{"compound": "Ga3AlN3Sb", "space_group": "R3m", "method": "PET-OMat-S (machine-learned potential)", "enthalpy of formation [eV per atom]": -0.44}
{"compound": "ordered SrSe0.25Te0.75", "space_group": "Cmmm", "method": "SevenNet-l3i5 (machine-learned potential)", "enthalpy of formation [eV per atom]": -1.82}
{"compound": "Mn3Mg2O8", "space_group": "P63mc", "method": "vdW-DF-cx", "remark": "doubtful: it includes the strain energy of another functional's geometry", "enthalpy of formation [eV per atom]": -2.18}
{"compound": "Pb4AsI5", "space_group": "C2/m", "method": "DFT (r2SCAN)", "enthalpy of formation [eV per atom]": -0.73}